{"compound": "monoclinic HfO2", "space_group": "P21/c", "system": "interstitial Fe, charge +3, 3 unpaired electrons, no free-carrier scattering, 1e20 defects/cm³, 300 K, relaxation-time approximation", "method": "HSE06 (partly with r²SCAN force constants) + T-matrix and Boltzmann transport", "remark": "the same calculation in r2SCAN missed its lab check on dopants that give free carriers; the defect's scattering is probably a little low; leaves out scattering by the defect's spin or reorientation; the host's anharmonic force constants fit less well than usual", "phonon frequency (below which 50% of the heat is carried) [THz]": 2.1, "phonon mean free path (below which 50% of the heat is carried) [nm]": 39}
{"compound": "gaseous Mn(MeCp)(CO)3⁻", "system": "doublet, anion of: tricarbonyl(methylcyclopentadienyl)manganese", "method": "ωB97X-D3(BJ)", "remark": "a structure keeps a stray imaginary mode; the ion is at best metastable", "shortest Mn-C distance (center to ligand) [Å]": 1.776, "longest Mn-C distance (center to ligand) [Å]": 2.644, "smallest C-Mn-C angle [degrees]": 90, "largest C-Mn-C angle [degrees]": 98, "smallest C-Mn-MeCp angle [degrees]": 115, "largest C-Mn-MeCp angle [degrees]": 127}
{"compound": "an isolated pair of neutral Si and S atoms", "system": "lowest electronic state found, relative to the separate atoms", "method": "scalar-relativistic CCSD(T)", "remark": "not checked against measurements; less sure, as one determinant describes the pair poorly", "interaction energy (0.35 Å apart) [eV]": 1458.6}
{"compound": "Al0.75Sc0.25N in the NaCl (B1) structure containing 50% gallium on the metal sites", "system": "0 GPa, Ga24Sc12Al12N48 quasirandom supercell, single configuration", "method": "HSE06 on r²SCAN+rVV10 geometries", "remark": "not checked against measurements", "highest filled level relative to the wurtzite phase's (aligned at the anions) [eV]": 0.68, "lowest empty level relative to the wurtzite phase's (aligned at the anions) [eV]": -0.06}
{"compound": "bixbyite In2O3(111) with 3.4 bridging OH nm⁻², after Cl substitution of 1.1 OH nm⁻²", "system": "in-plane supercell area: 1.78 nm2", "method": "r²SCAN+rVV10", "remark": "from a provisional projection", "mean Cl-In ICOHP (added Cl bonded to 2 In) [eV]": -2.75, "mean Cl-In bond order ICOBI (added Cl bonded to 2 In)": 0.38}
{"compound": "aqueous-phase Si–N bond breaking by HF in silicon nitride modeled by the Si(NH2)(OH)2-NH2 cluster", "system": "3 additional explicit water molecules, 1 M etchant, associative mechanism", "method": "LC-ωPBE-D3(BJ)/SMD//B3LYP-D4", "remark": "this method missed its lab check", "Gibbs energy of the reactant complex relative to the separated reactants (25 °C) [kJ/mol]": -16.9, "Gibbs energy of the first transition state relative to the separated reactants (Si-F forms, 25 °C) [kJ/mol]": 11.8, "Gibbs energy of the intermediate relative to the separated reactants (adduct, 25 °C) [kJ/mol]": -45.3, "Gibbs energy of the second transition state relative to the separated reactants (Si-N breaks, 25 °C) [kJ/mol]": -24.2, "Gibbs energy of the product complex relative to the separated reactants (25 °C) [kJ/mol]": -87.4}
{"compound": "InGaZnO4", "space_group": "P2/m", "system": "Si on Ga's site next to interstitial O, Ga and Zn ordered in rows, charge 0, spin 1/2, about C1 symmetry, nucleus: Zn with 5 O at 2.00 to 2.28 Å, 2.36 Å from the atom with the most spin", "method": "hybrid DFT (HSE06)", "remark": "this charge is never the stable one; the isotropic part lacks core polarization", "isotropic ⁶⁷Zn hyperfine coupling a [MHz]": -9.52, "axial ⁶⁷Zn hyperfine coupling b (A∥ = a + 2b) [MHz]": 1.56}
{"compound": "anatase TiO2", "space_group": "I41/amd", "system": "N at the O position neighboring N at the O position, most favourable atomic arrangement for each defect charge", "method": "DD-r²SCAN", "remark": "not checked against measurements", "relaxation volume (charge +2, Fermi level at the valence band top) [Å³]": 12.1, "relaxation volume (charge +2, Fermi level at the conduction band bottom) [Å³]": 11.7, "slope of the formation energy with tensile biaxial strain in the (001) plane (charge +2, Fermi level at the valence band top) [meV/%]": -68, "slope of the formation energy with tensile strain under uniaxial stress along [100] (charge +2, Fermi level at the valence band top, minimum over orientations) [meV/%]": -111, "slope of the formation energy with tensile strain under uniaxial stress along [100] (charge +2, Fermi level at the valence band top, maximum over orientations) [meV/%]": 57}
{"compound": "PH3 adsorbed on the fluorinated α-Al2O3(0001) surface with a bridging F density of 15.3 nm⁻²", "system": "adsorbed without dissociation, 0.73/nm²", "method": "r²SCAN+rVV10", "shortest nonbonded distance from adsorbate P to surface F [Å]": 3.08, "largest change in P-H bond length on adsorption [Å]": 0.000}
{"compound": "Si", "space_group": "Fd-3m", "system": "As on Si's site at the intrinsic stacking fault on (111), charge 0, with its carrier, as in a heavily doped crystal", "method": "HSE06 on r²SCAN geometries (VASP)", "remark": "not checked against measurements; the cell has little or no gap; may be wrong, to judge by measurements", "segregation energy (on the site nearest the fault plane, negative if bound) [eV]": -0.044}
{"compound": "polar orthorhombic (space group No. 29) Hf0.5Zr0.5O2 co-substituted with La (3.12% of cation sites) and Y (3.12% of cation sites) plus compensating O-site vacancies (1.56% of O sites)", "system": "unstressed, one Hf15Zr15LaYO63 special quasi-random structure, single-domain, long axis labelled 1, positive 3 along the polarization relative to the fluorite parent phase", "method": "DFT (r2SCAN)", "remark": "not checked against measurements", "elastic constant C44 [GPa]": 86, "elastic constant C55 [GPa]": 80, "elastic constant C66 [GPa]": 114}
{"compound": "beta-Ga2O3", "space_group": "C2/m", "system": "S on O's site, threefold (two octahedral Ga neighbors) O site, neutral, 1e20 defects/cm³", "method": "HSE06 (partly with r²SCAN force constants) + T-matrix and Boltzmann transport", "remark": "the same calculation in r2SCAN missed its lab check", "mean phonon-defect scattering rate from the force-constant change alone (1.5 THz) [ns⁻¹]": 0.49, "mean phonon-defect scattering rate from the force-constant change alone (2 THz) [ns⁻¹]": 2.7, "mean phonon-defect scattering rate from the force-constant change alone (3 THz) [ns⁻¹]": 15, "mean phonon-defect scattering rate from the force-constant change alone (4 THz) [ns⁻¹]": 56, "mean phonon-defect scattering rate from the force-constant change alone (6 THz) [ns⁻¹]": 50}
{"compound": "gas-phase reaction MoHCp(CO)3 → MoH(CO)3 + Cp", "method": "a collision-limit estimate on ωB97M-V//PBE0-D3(BJ) with Lindemann falloff", "remark": "not checked against measurements", "log10 of an upper bound on the rate constant in s⁻¹ (300 °C, in 100 Pa of N2)": -24.3}
{"compound": "boron at a Σ7 (321)[-111] symmetrical tilt grain boundary in body-centered cubic tungsten", "system": "interstitial solute, areal density 2.66 nm⁻²", "method": "PBEsol + Landauer transport", "remark": "the same calculation in r2SCAN missed its lab check on pure metals' clean boundaries; the solute changed the boundary's structure; may not be converged", "specific resistance added to the clean boundary's [fΩ m²]": 0.13, "specific resistance [fΩ m²]": 1.24, "mean electron reflection probability [%]": 53.0, "Landauer conductance per area [×10¹⁵ S/m²]": 0.4285}
{"compound": "gas-phase reaction FeI2(CO)4⁻ → FeI(CO)4⁻ + I", "method": "ωB97M-V//ωB97X-D3(BJ)", "remark": "not checked against measurements; far from the other functionals; the double hybrid and the other functionals disagree", "dissociation energy at 0 K [eV]": 1.70}
{"compound": "FeSi-type RuSi", "space_group": "P213", "system": "O on Si's site", "method": "hybrid DFT (HSE06)", "remark": "a further charge may be stable; this method missed its lab check", "only stable charge [e]": 0.00}